Computed values

DFT (PBEsol) predicts that a neutral H interstitial (H_i) in FeLa2NaO6 (R-3, rhombohedral) (30-atom cell) has a total magnetization of the cell of 8 Bohr magnetons and a maximum local spin moment of 2.087 Bohr magnetons.
DFT (r2SCAN) predicts that CdZn3Y2Mg (Cm, monoclinic) has a formation energy per atom of -0.33 eV/atom.
DFT (r2SCAN) gives Cr-site Co (Co_Cr) (14-fold site) in Cr3MoV4 (Pmmm, orthorhombic) (1 in 12) a cell parameter a of 2.942 Å, a unit cell dimension b of 4.172 Å, a cell length c of 8.260 Å, an average of the 14 shortest interatomic distances from the doping site of 2.714 Å and a volume change per atom of -0.354 %.
rVV10+U gives vanadium-site W (W_V) in tetragonal scheelite VBiO4 (I41/a, tetragonal) (1 in 4) a total magnetization of the cell of 1 Bohr magnetons and a maximum local spin moment of 0.519 Bohr magnetons.